Calculated properties

Ga5PAs4 (11-20) (R3m), slab thickness = 6.0 Å; DFT-PBE; theoretical min. direct gap 0.651 eV [measured: bulk GaP0.2As0.8 (alloy, F-43m): band gap 1.65 eV (300 K, direct, electroreflectance)]
SnGe3 (R3m), (11-20) surface, 8.5 Å film, hydrogen-capped; DFT (LDA); theoretical min. direct gap 0.645 eV
YAgSe2 (11-20) (P3m1), slab thickness = 8.3 Å; HSE06@PBE; theoretical min. direct gap 2.780 eV
ZnSe, (110)-oriented film, ca. 8 Å thick; DFT-HSE06; theoretical min. direct gap 3.018 eV
orthorhombic NaTaO3 (001) (Pnma), slab thickness = 8.2 Å; DFT-PBEsol; theoretical min. direct gap 2.312 eV [measured: bulk NaTaO3 (Pnma): band gap 3.91 eV]
ZnP2, (001)-oriented film, ≈14 Å thick, P → Sb substitution at the outermost P sites; DFT-PBEsol; theoretical min. direct gap 1.714 eV
MoSeTe (P63mc), 2D sheet, thickness 1 layer; DFT (LDA); theoretical min. direct gap 1.322 eV
GaAlN2 (Pmc21), (010) surface, 5.4 Å film; PBE0@PBE; theoretical min. direct gap 4.477 eV
In2BrI (Amm2); LDA (VWN); theoretical min. direct gap 1.118 eV
WMoO6 (Pmc21), sheet, 2 layers; DFT-PBE; theoretical min. direct gap 1.633 eV
BaSnS2 (P21/c), (010) surface, 18.1 Å film; DFT-r2SCAN; theoretical min. direct gap 2.280 eV [measured: bulk BaSnS2 (monoclinic, P21/c): band gap 2.4 eV]
HgZnSSe (11-20) (P3m1), slab thickness = 8.1 Å; r2SCAN+D4; theoretical min. direct gap 1.638 eV